Calculated properties

At the DFT-HSE06 level, Mg$_2$Mn$_3$O$_8$ [No. 166] shows a largest sphere-integrated Mn moment magnitude of 2.65 Bohr magnetons.
According to DFT-r2SCAN, Sc$_8$AgGa$_2$ [No. 12] has a d ln M/d ln V of 2.17 and a K of 64.9 GPa.